Computed values

Calculations on Sn4Ir6Pd in P3m1 with PET-OMat-S (machine-learned potential) (remark: without LO-TO splitting) yield a top optical phonon of 220 cm⁻¹. With SOGGA11, we obtain for InAl3AsSb3 in Pmm2 a bulk modulus of 56 GPa. Calculations on C6H2F4O2 in P21/c (+2% biaxial strain parallel to (010)) with rVV10 yield a mean electron mass of 0.62 electron masses. Calculations on BiFeLaBaO6 in Cm with PBEsol yield a density of states within about 0.2 eV of the Fermi level of 0.196 states/eV per atom, a spin polarisation near the Fermi level of 40.38 % and a largest spin moment on one atom of 3.395 μB. With HSE06+D3(BJ), we obtain for ordered AlI0.5Br0.5 in C2/m (in the unit cell of Ga2IBr) a calculated smallest direct gap of 1.382 eV. Calculations on ordered In0.375Ga0.625P0.875Sb0.125 in Pm with HSE06 yield a calculated band gap of 0.33 eV. Calculations on VW3Se3Te5 in P3m1 with LDA yield a net moment of 0.06 μB per atom. Calculations on SnPbLi2S2Se2 in P2 (-0.75% biaxial strain parallel to (001)) with r2SCAN yield a volume of 23.9 Å³ per atom. Calculations on Al4Pt2Ir in C2/m with r2SCAN yield a mean distance from the Al site to its 5 nearest neighbours of 2.577 Å. Calculations on Au9Fe7 in I4/mmm with EAM (force field) (remark: not the ground state; doubtful: it relaxed to a cell whose proportions differ from the given one's by over 8%) yield an elastic constant C44 of 75.43 GPa, a Poisson's ratio (Hill average) of 0.403, a longitudinal speed of sound in a polycrystal of 3.666 km/s, a transverse speed of sound in a polycrystal of 1.480 km/s and an elastic Debye temperature of 206.6 K. Calculations on Bi2FeZr6 in P-62m with PBEsol yield a volume of 21.4 Å³ per atom. With HSE06, we obtain for TaV3O8 in R-3 a volume of 9.5 Å³ per atom.